Simulation summary

At the revTPSS level, spinel CdCr2Se4 shows a shear modulus (isotropic average) of 24.4 GPa, an isotropic Young's modulus of 65.6 GPa, an aggregate Poisson's ratio of 0.346, an elastic stiffness c11 of 91.8 GPa, an elastic stiffness c12 of 60.9 GPa and an elastic stiffness c13 of 60.9 GPa.
According to r2SCAN+D4, rock-salt BaO in Fm-3m has an enthalpy of formation of -2.80 eV/atom. Experiment gives BaO (Fm-3m) a formation enthalpy of -548.1 kJ/mol (cubic, 298 K).
According to vdW-DF-cx, Na2Ti2Sb2O in I4/mmm has an enthalpy of formation of -1.13 eV/atom.
According to G₀W₀@r2SCAN, plus r2SCAN's shift by spin-orbit coupling, 1T-PtS2 in P-3m1, no. 164 (geometry: r2SCAN-rVV10) has a computed smallest direct gap of 1.53 eV.